First-principles data

(001)-oriented MnP-type nickel monosilicide surface (Pnma, no. 62), 5.5 Å thick layer; optB88-vdW (remark: doubtful: it includes the strain energy of another functional's geometry); surface energy γ: 1.99 J m⁻²